First-principles data

r²SCAN+rVV10 run on bare platinum(111), acetic acid adsorbed, 1.07 nm² supercell (remark: its electronic state is in doubt) finished: shortest distance from the molecule's O to the surface's Pt = 2.16 Å, elongation of the molecule's most stretched O-H bond on adsorption = 3 %, net Bader charge of the adsorbed molecule = 0.08 e